Compound	Symmetry	Theory	Remark	Result
Ni6SiAs	P4/mmm	DFT (PBEsol)	-	elastic modulus C44 108.5 GPa; VRH Poisson's ratio 0.312; longitudinal wave velocity of the polycrystalline aggregate 6.333 km/s; speed of sound (shear waves, polycrystal) 3.308 km/s; Debye temperature from elastic constants 499.8 K
Fe4Pd5	I4/mmm	EAM (force field)	doubtful: the cell is unstable against strain in DFT	elastic modulus C44 84.62 GPa; VRH Poisson's ratio 0.359; longitudinal wave velocity of the polycrystalline aggregate 4.960 km/s; speed of sound (shear waves, polycrystal) 2.328 km/s; Debye temperature from elastic constants 328.2 K
KLaHf₂O₆	P4/mmm	SevenNet-0 (machine-learned potential)	-	elastic modulus C44 72.21 GPa; VRH Poisson's ratio 0.278; longitudinal wave velocity of the polycrystalline aggregate 6.184 km/s; speed of sound (shear waves, polycrystal) 3.428 km/s; Debye temperature from elastic constants 471.1 K
ordered In₀.₂Al₀.₈P₀.₈As₀.₂	R3m	MACE-MPA-0 (machine-learned potential)	-	elastic modulus C44 33.83 GPa; VRH Poisson's ratio 0.304; empirically predicted hardness HV 5.948 GPa; longitudinal wave velocity of the polycrystalline aggregate 6.679 km/s; speed of sound (shear waves, polycrystal) 3.541 km/s; Debye temperature from elastic constants 418.7 K
La₂Ni₄ZnGe₃	P-4m2	MACE-MPA-0 (machine-learned potential)	-	elastic modulus C44 44.91 GPa; VRH Poisson's ratio 0.322; longitudinal wave velocity of the polycrystalline aggregate 4.302 km/s; speed of sound (shear waves, polycrystal) 2.204 km/s; Debye temperature from elastic constants 283.9 K
Ag2ZnBr4	I-4	SevenNet-0 (machine-learned potential)	-	elastic modulus C44 3.83 GPa; VRH Poisson's ratio 0.387; longitudinal wave velocity of the polycrystalline aggregate 1.859 km/s; speed of sound (shear waves, polycrystal) 0.799 km/s; Debye temperature from elastic constants 85.10 K
ordered Rb₀.₅K₀.₅CdSb	P-3m1	DFT (PBEsol)	-	elastic modulus C44 10.64 GPa; VRH Poisson's ratio 0.229; longitudinal wave velocity of the polycrystalline aggregate 3.086 km/s; speed of sound (shear waves, polycrystal) 1.831 km/s; Debye temperature from elastic constants 184.6 K
KLi₂Sb	R3m	PET-OMat-S+D3(BJ) (machine-learned potential)	-	elastic modulus C44 2.35 GPa; VRH Poisson's ratio 0.267
MgBi₂	I4₁22	DFT (PBEsol)	-	elastic modulus C44 11.30 GPa; VRH Poisson's ratio 0.399
ordered Mg₀.₅Cd₀.₂₅Zn₀.₂₅Te	P-42m	SevenNet-0 (machine-learned potential)	-	elastic modulus C44 14.46 GPa; VRH Poisson's ratio 0.361; longitudinal wave velocity of the polycrystalline aggregate 3.341 km/s; speed of sound (shear waves, polycrystal) 1.560 km/s; Debye temperature from elastic constants 162.1 K
Zr₂InAs	R3m	PET-OMAD-S (machine-learned potential)	-	elastic modulus C44 70.61 GPa; VRH Poisson's ratio 0.303; longitudinal wave velocity of the polycrystalline aggregate 4.645 km/s; speed of sound (shear waves, polycrystal) 2.468 km/s; Debye temperature from elastic constants 293.9 K
ordered In₀.₅Al₀.₅P₀.₂₅Sb₀.₇₅	P3m1	PET-MAD-S 1.6 (machine-learned potential)	-	elastic modulus C44 19.57 GPa; VRH Poisson's ratio 0.292; empirically predicted hardness HV 3.716 GPa; longitudinal wave velocity of the polycrystalline aggregate 4.203 km/s; speed of sound (shear waves, polycrystal) 2.277 km/s; Debye temperature from elastic constants 244.2 K